Simulation summary

1. oxidation by H$_2$O$_2$ in the presence of F⁻ in water of the Si-C bond of SiF$_3$-CH$_2$SiH$_3$, a molecular model of SiC or SiCO, stepwise oxidation by 1 molar preassociated etchant with 3 added explicit waters: LC-ωPBE-D3(BJ)/SMD//B3LYP-D4 (remark: this method missed its lab check; in ωB97M-V/SMD it lies below a neighboring minimum, so is no barrier from that side) Gibbs energy of the second transition state relative to the separated reactants (Si-O forms and 2 H transfers, 25 °C) 49.3 kJ/mol